Formula & Functional & Remark & Migration barrier of the Ga_Al–V_Al complex in the [11̄0] direction [eV] & Migration barrier of the Ga_Al–V_Al complex in the [114̄] direction [eV] & Migration energy of the Ga interstitial or interstitialcy along [11̄0] [eV] & Migration energy of the Ga interstitial or interstitialcy along [114̄] [eV] \\
\hline
Ga in fcc Al: grain-boundary diffusion, Σ9 (221)[11̄0] symmetric tilt & RPBE & the same calculation in r2SCAN missed its lab check & 0.26 & 0.28 & 0.33 & 0.50 \\